First-principles data

cubic diamond (C), W substitutional, N↑ − N↓ equivalent to 0 μB at q = -2 and 1 μB at q = -3; HSE06 (remark: an unsure charge correction); mass-weighted displacement ΔQ between the charge states (-2/-3): 2.08 amu^½ Å; largest displacement of an atom between the charge states (-2/-3): 0.14 Å
V_In near the Al₂O₃/In-terminated InP(001) interface, interface 1 (Al₂O₃ on the upper cation-terminated (001) face of InP), 1.2 Å into InP, bonded to 2 O + 2 P; HSE06 (remark: one site in one model; one charge is only metastable; this method missed its lab check; includes rebonding); mass-weighted displacement ΔQ between the charge states (-1/-3): 21.2 amu^½ Å
α-Al₂O₃, Bi at the Al position, N↑ − N↓ equivalent to 0 μB at q = +2 and 1 μB at q = +1; DD-r²SCAN; mass-weighted displacement ΔQ between the charge states (+2/+1): 2.63 amu^½ Å; largest displacement of an atom between the charge states (+2/+1): 0.16 Å
C_i near the Al₂O₃/4H-SiC(0001) interface, 3.1 Å deep in amorphous Al₂O₃, counted from interface 1 (Si face (0001) of 4H-SiC), coordinated by 1 Al and 2 O at charge +2, by 4 Al at charge -4; HSE06 (remark: one site in one model; a metastable level; includes a wider rearrangement of the stack; its depth differs with its charge; this method missed its lab check; includes rebonding); mass-weighted displacement ΔQ between the charge states (-1/-2): 23.5 amu^½ Å
4H-SiC, Ru at the Si position, hexagonal Si site, spin moment 1 μB in charge state +1 and 0 μB in charge state 0; HSE06; mass-weighted displacement ΔQ between the charge states (+1/0): 0.50 amu^½ Å; largest displacement of an atom between the charge states (+1/0): 0.04 Å
N vacancy near the interface of SiO2 on Si3N4 (model 2), 2.2 Å from interface 2 in a-Si₃N₄, coordinated by 3 Si; HSE06 (remark: one site in one model; the glass itself may hold the carrier; the defect moves or rebonds away from this site; this method missed its lab check; includes rebonding); mass-weighted displacement ΔQ between the charge states (-1/-3): 11.6 amu^½ Å
N_O near the SiO₂/GaN heterointerface on the polar faces, a-SiO₂/GaN(0001̄) N-face, interface 2, 2.6 Å into the a-SiO₂, site bonded to 2 Si; HSE06 (remark: one site in one model; this method missed its lab check; includes rebonding); mass-weighted displacement ΔQ between the charge states (+1/0): 8.4 amu^½ Å
c-Si, defect pair of a Pt substitutional and C in an interstitial position, spin state with total moment 0 μB for defect charge 0 and 1 μB for defect charge -1, metastable form of the defect at charge 0; r2SCAN (remark: the same atoms are lower as another defect); mass-weighted displacement ΔQ between the charge states (0/-1): 3.28 amu^½ Å; largest displacement of an atom between the charge states (0/-1): 0.19 Å
substitutional In on an Hf site near the amorphous HfO₂/amorphous InGaZn₄O₇ interface, 6.0 Å from interface 2 in a-HfO₂, coordinated by 6 O; HSE06 (remark: one site in one model; involves a charge at which the stack's own anions bond to each other; this method missed its lab check; includes rebonding); mass-weighted displacement ΔQ between the charge states (+1/-1): 11.0 amu^½ Å
rhombohedral perovskite AlLaO₃, Al vacancy defect, N↑ − N↓ equivalent to 3 μB at q = +2 and 2 μB at q = +1; DD-r²SCAN (remark: the same atoms are lower as another defect; the spin is unsure); mass-weighted displacement ΔQ between the charge states (+2/+1): 3.73 amu^½ Å; largest displacement of an atom between the charge states (+2/+1): 0.28 Å
zircon-type HfSiO₄, Ge at the Hf position, N↑ − N↓ equivalent to 0 μB at q = 0 and 1 μB at q = -1; r2SCAN (remark: one charge is never the lowest (negative U)); mass-weighted displacement ΔQ between the charge states (0/-1): 2.86 amu^½ Å; largest displacement of an atom between the charge states (0/-1): 0.21 Å
monoclinic ZrO2 (P21/c), interstitial O, net spin 0 μB at charge +2 and 1 μB at charge +1; HISS (remark: one charge is never the lowest (negative U)); mass-weighted displacement ΔQ between the charge states (+2/+1): 4.46 amu^½ Å; largest displacement of an atom between the charge states (+2/+1): 0.59 Å
monoclinic ZnGaInO₄ (P2/m, No. 10), defect pair of W at the In position and a Zn vacancy defect, ordered cation arrangement, at the In site with 6 O nearest neighbours, mean distance 2.19 Å, net magnetization 1 μB in charge state +2 and 0 μB in charge state +1; HSE06; mass-weighted displacement ΔQ between the charge states (+2/+1): 4.40 amu^½ Å; largest displacement of an atom between the charge states (+2/+1): 0.32 Å
H interstitial near the HfO₂–Ge(001) interface, 0.1 Å into the Ge from interface 2, the lower (001) face of Ge against HfO2, bonded to 1 O at charge +1, bonded to 1 O at charge -1; HSE06 (remark: one site in one model; one charge is only metastable; includes a wider rearrangement of the stack; the H stays a proton, with its electrons on the stack's own atoms; its depth differs with its charge; this method missed its lab check; includes rebonding); mass-weighted displacement ΔQ between the charge states (+1/-1): 33.1 amu^½ Å
interstitial O near the a-HfO₂/a-InGa₃Zn₂O₈ interface, z = 0.7 Å into a-HfO₂ (z = 0 at interface 1), nearest bonded atoms 2 O at q = +2, 2 Hf and 2 Zn at q = -2; HSE06 (remark: one site in one model; not converged with the cell's size; this method missed its lab check; includes rebonding); mass-weighted displacement ΔQ between the charge states (+2/+1): 8.7 amu^½ Å
β-Si3N4 (P63/m), C on Si's site next to a vacancy of N, on the N site with 3 Si neighbours at a mean 1.74 Å, net spin 1 μB at charge -2 and 0 μB at charge -3, in a metastable form at charge -2; HSE06 (remark: it has rearranged away from the named sites; the same atoms are lower as another defect); mass-weighted displacement ΔQ between the charge states (-2/-3): 1.68 amu^½ Å; largest displacement of an atom between the charge states (-2/-3): 0.25 Å
monoclinic HfO₂ (P2₁/c, No. 14), defect pair of Sc at the Hf position and an O vacancy defect, 3-coordinate O site, mean O–Hf bond length 2.08 Å, spin-only moments 0 μB (charge +1) and 1 μB (charge 0), charge 0 in a higher-lying local minimum; HISS; mass-weighted displacement ΔQ between the charge states (+1/0): 3.32 amu^½ Å; largest displacement of an atom between the charge states (+1/0): 0.26 Å
quartz (SiO₂) (P3₂21, No. 154), defect pair of P at the Si position and a Si vacancy defect, spin state with total moment 1 μB for defect charge 0 and 0 μB for defect charge -1, metastable form of the defect at charge 0; HSE06; mass-weighted displacement ΔQ between the charge states (0/-1): 2.07 amu^½ Å; largest displacement of an atom between the charge states (0/-1): 0.18 Å